At the GGA-PBEsol level, EuSnO2Cl2 (P4mm, No. 99) shows a max. atomic spin moment ms of 6.215 Bohr magnetons.